Computed values

clean (110)-oriented RuAl surface, surface Ru atom (bonded to 6 Al and 4 Ru, and to F of the adsorbate; level with the adsorbate-free surface's top heavy atom; one of 2 alike) beside reacted F2 (split into 2 × F (on Al and Ru)), θ = 1.00 nm⁻² | RPBE ΔSCF on r2SCAN+rVV10 geometries (remark: its lab check passed, but had no case like this; other products may be lower) | ΔBE(Ru 3d5/2) vs. the substrate peak -0.14 eV